## am-HfO2 with a surface F concentration of 6.7 at./nm², C atom (bonded to 3 H and Al, and to Hf of the surface) of intact adsorbed AlMe3, surface coverage 0.84 nm⁻²
r²SCAN ΔSCF on r²SCAN+rVV10 geometries results
remark: its lab check passed, but had no case like this; one small patch, and a learned potential made the glass; the surface is metastable, as it has a lower form
core-level C 1s binding energy (from the vacuum level of the adsorbate-free surface, calibrated to one measured line): 289.17 eV

## hydroxyl-covered wurtzite-type ZnO(0001) bearing 5.6 bridge-bonded OH groups per square nanometer, C atom (bonded to H and 2 C; one of 3 alike) of intact adsorbed pyridine, surface coverage 0.92 nm⁻²
HSE06 ΔSCF on r²SCAN+rVV10 geometries results
remark: the slab has an unscreened polarization field; the slab's own field lowers the top's lines by roughly 0.2 eV against the substrate's; a bond of the surface opens; less sure, as electrons probably drifted into a level that the hole pulls down
core-level C 1s binding energy (from the vacuum level of the adsorbate-free surface, calibrated to one measured line): 289.67 eV

## Mo(110) (clean surface), C atom (bonded to H, 2 C and Ni, and to Mo of the surface; one of 2 alike) of intact adsorbed NiCp2, surface coverage 0.89 nm⁻²
r²SCAN ΔSCF on r²SCAN+rVV10 geometries results
remark: its lab check passed, but had no case like this; partly dissociated, with a bond stretched by over 18%; at best metastable, as a reacted form is lower
core-level C 1s binding energy (from the Fermi level, calibrated to one measured line): 284.11 eV

## clean β-Si3N4(10-10) surface, C atom (in CH3In; bonded to 3 H and In) of reacted InMe3 (split into CH3In (on N) and 2 × CH3 (on Si)), surface coverage 0.76 nm⁻²
HSE06 ΔSCF on r²SCAN+rVV10 geometries results
remark: its lab check passed, but had no case like this; other products may be lower
core-level C 1s binding energy (from the vacuum level of the adsorbate-free surface, calibrated to one measured line): 290.90 eV